{"formula": "WPd4", "case": "(001) thin film, thickness of about 8 Å, with substitution of the outermost Pd by Ni", "xc": "hybrid DFT (HSE06)", "calculated band gap [eV]": 0.00}
{"formula": "PtCu3", "sg": "I4/mmm, #139", "case": "Au dopant on a Cu site (Au(Cu)) (site 2 of 2), 1 of 24 replaced", "xc": "optB88-vdW", "density of states within about 0.4 eV of the Fermi level [states/eV per atom]": 0.351}
{"formula": "LaTaSi3", "case": "(11-20) film, about 9 Å thick (on the ordered crystal's own axes), with Ga for the outermost Si", "xc": "DFT-PBEsol", "density of states within about 0.2 eV of the Fermi level [states/eV per atom]": 0.616}
{"formula": "Cd7S6Se", "sg": "P1, #1", "case": "Zn dopant on a Cd site (Zn(Cd)) (site 4 of 7), 1 of 14 replaced", "xc": "N12", "substitution energy [eV]": -0.28}
{"formula": "Y3Zn9Al2", "sg": "C2/m", "case": "neutral Zn vacancy (8-fold site), 28-atom cell", "xc": "hybrid DFT (HSE06)", "density of states within about 0.4 eV of the Fermi level [states/eV per atom]": 0.418}
{"formula": "SrInB2O6", "sg": "R-3", "case": "Cd substituting for In, 1 in 4", "xc": "hybrid DFT (HSE06)", "substitution energy [eV]": 3.35}
{"formula": "Sc3AuGa2", "sg": "P4/mmm, #123", "case": "(110) facet, 4.8-Å-thick slab", "xc": "DFT (r2SCAN)", "surface energy [J/m2]": 1.25}
{"formula": "YPd2Sn", "case": "(110) thin film, thickness of about 7 Å, with substitution of the outermost Pd by Au", "xc": "DFT (LDA)", "density of states within about 0.2 eV of the Fermi level [states/eV per atom]": 0.449}
{"formula": "Mn3Sn2", "case": "(10-11) thin film, thickness of about 9 Å, with substitution of the outermost Sn by Si", "xc": "DFT-PBEsol", "remark": "doubtful", "work function [eV]": 4.61}
{"formula": "MgCd2SeTe2", "sg": "P1, #1", "case": "S dopant on a Se site (S(Se)) (next to 2 Cd and 2 Mg), 1 of 6 replaced", "xc": "hybrid DFT (HSE06)", "calculated widest gap near the Fermi level [eV]": 1.863, "calculated gap between filled and empty levels [eV]": 1.863}
{"formula": "MgC2O4", "sg": "P21/c", "case": "neutral O vacancy (2-fold site), 28-atom cell", "xc": "hybrid DFT (HSE06)", "calculated gap between filled and empty levels [eV]": 3.418}
{"formula": "Y4SbP2Bi", "sg": "P4/mmm, #123", "xc": "LAK", "remark": "doubtful: it includes the strain energy of another functional's geometry", "energy of mixing from Y4Sb3Bi and Y4P3Bi in the Pm-3m structure [meV/atom]": 59.43}
{"formula": "InAl3P3As", "sg": "Cm, #8", "case": "(010) facet, 4.0-Å-thick slab", "xc": "hybrid DFT (HSE06)", "ionization energy [eV]": 6.30}
{"formula": "Ba4Mg3Zn", "sg": "P4/mmm", "case": "neutral Zn vacancy, 32-atom cell", "xc": "DFT-PBEsol", "density of states within about 0.4 eV of the Fermi level [states/eV per atom]": 0.982}
{"formula": "PdAg4Sn", "case": "(100) film, about 9 Å thick (on the ordered crystal's own axes)", "xc": "hybrid DFT (HSE06)", "remark": "doubtful", "density of states within about 0.2 eV of the Fermi level [states/eV per atom]": 0.194}
{"formula": "Ti4P3", "sg": "I-43d, #220", "case": "neutral vacant Ti site (Va(Ti)), 28-atom simulation cell", "xc": "DFT (r2SCAN)", "mean outward shift of the defect site's first shell of neighbours [Å]": -0.023, "largest shift of a host atom [Å]": 0.099}